First-principles data

GGA-PBEsol predicts that monoclinic K$_2$AgAuSe$_2$ in C2/m has a bulk modulus K of 16 GPa.

PET-OMat-S (machine-learned potential) predicts that orthorhombic Ti$_2$MoAl$_3$ in Cmmm has a bulk modulus K of 130 GPa.

PET-MAD-S 1.6 (machine-learned potential) gives hexagonal NaSnBi in P6$_3$mc a bulk modulus K of 23 GPa.

MACE-MPA-0 (machine-learned potential) gives orthorhombic LuGeSi in Cmcm a bulk modulus K of 89 GPa.